At the HSE06 hybrid DFT level, Si<sub>i</sub> in Si (N↑ − N↓ equivalent to 0 μB at q = 0 and 1 μB at q = -1) shows a generalised configuration coordinate offset ΔQ between the 0 and -1 charge states of 1.01 amu^½ Å and a largest shift in atomic position between the relaxed 0 and -1 charge states of 0.07 Å.